r²SCAN run on cubic lanthanum dihydride finished: frequency of the lowest Γ-point optical mode (negative values denote imaginary frequencies) = 803.6 cm-1
PET-OMat-S (machine-learned potential) run on PdIrSi in P-62m finished: frequency of the lowest Γ-point optical mode (negative values denote imaginary frequencies) = 52.01 cm-1
PET-OMat-S+D3(BJ) (machine-learned potential) run on GaP in P63mc, on the lattice of GaAs finished: frequency of the lowest Γ-point optical mode (negative values denote imaginary frequencies) = 81.10 cm-1
r²SCAN run on aluminum niobate in P-1 finished: frequency of the lowest Γ-point optical mode (negative values denote imaginary frequencies) = 86.85 cm-1, one-third of the trace of the high-frequency dielectric tensor = 4.147, mean long-wavelength refractive index = 2.037